Simulation summary

Calculations on tetragonal Zr₃CuZn₂ [No. 123] with GGA-PBEsol yield a compression modulus of 121 GPa.
With r²SCAN, we obtain for tetragonal EuRhGa [No. 129] (remark: without LO-TO splitting) a maximum zone-center phonon frequency (no LO-TO splitting) of 227 1/cm.
With r2SCAN+rVV10, we obtain for monoclinic Nb₆Cr [No. 12] a cell volume per atom of 17.0 Å³ per atom.
With DFT-LDA, we obtain for Rb2TiBr2Cl4 [I4/mmm] a theoretical VBM–CBM gap of 1.61 eV.
With rev-vdW-DF2, we obtain for HfTiO4 [I41md] a cell volume per atom of 11.5 Å³ per atom.
Calculations on triclinic BaPtSe₆ [No. 2] with MS0 yield a formation energy per atom of -0.60 eV/atom.
Calculations on cubic CaIn₂O₄ [No. 227] with r2SCAN+rVV10 yield a cell volume per atom of 14.2 Å³ per atom.
Calculations on tetragonal Hg₂GeTe₄ [No. 82] ([001], [100] shear strain component = +1.12%) with r²SCAN (remark: without LO-TO splitting) yield a maximum zone-center phonon frequency (no LO-TO splitting) of 229 1/cm.
Calculations on CdZnS2 [R3m] with HSE yield a theoretical minimum direct band gap of 2.385 eV.
With r²SCAN, we obtain for Ge3Si [P-4m2] an a of 3.967 angstrom, a lattice constant c of 5.600 angstrom, a volumetric mass density of 4.635 g/cm3, a nearest-neighbor distance averaged over all atoms of 2.419 angstrom, a smallest first-neighbour distance of silicon of 2.409 angstrom and a longest Si bond length in the first coordination shell of 2.409 angstrom.
With r²SCAN, we obtain for orthorhombic BaO₄IBr [No. 41] a theoretical VBM–CBM gap of 1.75 eV.
With GGA-PBEsol, we obtain for cubic ZrFeRhGa [No. 216] (at a pressure of 9 GPa) a softest optical mode frequency at q = 0 (negative if unstable) of 209.8 1/cm.
Calculations on cubic MgRhPdZn [No. 216] with GGA-PBEsol yield a density of states N(E) averaged over approximately EF ± 0.2 eV of 0.304 states/eV per atom, a mean Fermi speed of 6.652 10⁵ m/s, an arithmetic mean of the Voigt and Reuss shear moduli of 68.55 GPa, a polycrystalline Young's modulus (Hill) of 178.4 GPa, an elastic constant C11 of 210.0 GPa and an elastic constant C12 of 119.2 GPa.
Calculations on tetragonal InMnSn [No. 129] with r²SCAN (remark: doubtful) yield a degree of spin polarisation around EF of -27.59 %.
With r²SCAN, we obtain for tetragonal Mn₂Pd₃Cu [No. 123] (remark: doubtful: it relaxed to a cell whose proportions differ from the given one's by over 8%) a theoretical VBM–CBM gap of 0.00 eV.
Calculations on tetragonal YNiHgGe₂ [No. 119] (biaxial ε∥ = +0.75%, (001) plane) with MACE-MPA-0 (machine-learned potential) yield an E_strain of 0.723 meV per atom and a direction-averaged in-plane stress σip (positive for tension) of 0.787 GPa.
With GGA-PBEsol, we obtain for rhombohedral CdZn₄S₂Te₃ [No. 160] (biaxial ε∥ = -1.6%, (10-10) plane) an E_strain of 4.021 meV per atom and a direction-averaged in-plane stress σip (positive for tension) of -1.599 GPa.
With GGA-PBEsol, we obtain for tetragonal LiHg₂BSe₄ [No. 82] (remark: doubtful) a hole effective mass (harmonic mean over directions) of 0.290 m₀.
Calculations on Sc2GaAlN4 [P3m1] with GGA-PBEsol (remark: without LO-TO splitting) yield a maximum zone-center phonon frequency (no LO-TO splitting) of 740 1/cm.
Calculations on Ca2LuS3 [P-3m1] with optB88-vdW yield a softest optical mode frequency at q = 0 (negative if unstable) of 106.6 1/cm.
Calculations on monoclinic TiMoGe₂Si₂ [No. 5] with r²SCAN yield a density of states N(E) averaged over approximately EF ± 0.2 eV of 0.353 states/eV per atom, an unscreened plasma energy averaged over polarisation directions of 2.814 eV and a direction-averaged ρλ of 24.43 10⁻¹⁶ Ω m².
Calculations on hexagonal diamond Si (biaxial ε∥ = -1%, (11-20) plane) with SCC-DFTB (tight binding) yield a softest optical mode frequency at q = 0 (negative if unstable) of 121.9 1/cm.
With DFT-LDA, we obtain for tetragonal Li₂PbGeS₄ [No. 121] (+2.4% uniaxial strain parallel to [001]) a cell volume per atom of 20.0 Å³ per atom.
Calculations on trigonal BaLa₃Al₈ [No. 156] with TM yield a formation energy per atom of -0.40 eV/atom.